[HSE] 2H-AlN, N_i center, charge +2, spin 1/2, about C1 symmetry, nucleus: N with 4 Al at 1.82 to 1.91 Å, 2.84 Å from the atom with the most spin (remark: the sign means little, as η is near 1): ¹⁴N nuclear quadrupole coupling constant = 0.35 MHz, quadrupole asymmetry parameter = 0.94
[r2SCAN on HSE06 geometries] beta-Si3N4 (P63/m), H_i-Al_Si, charge -1, spin 1/2, about Cs symmetry, nucleus: N with 3 Si at 1.74 Å, 2.51 Å from the atom with the most spin (remark: this charge is never the stable one): ¹⁴N nuclear quadrupole coupling constant = -2.30 MHz, Voronoi spin population of the atom = 0.039 electrons
[r2SCAN on HSE06 geometries] sinoite (Si2N2O), V_N center, charge -2, spin 1/2, about C1 symmetry, nucleus: N with 3 Si at 1.70 to 1.80 Å, 3.88 Å from the atom with the most spin: ¹⁴N nuclear quadrupole coupling constant = -2.10 MHz, Voronoi spin population of the atom = 0.047 electrons
[r2SCAN on HSE06 geometries] wurtzite GaN (P63mc), Mn on Ga's site, charge +2, spin 1, about C3v symmetry, nucleus: N with 1 Mn at 1.81 Å and 3 Ga at 2.04 Å, 1.81 Å from the atom with the most spin, mean of 4 alike: ¹⁴N nuclear quadrupole coupling constant = 0.98 MHz, Voronoi spin population of the atom = -0.021 electrons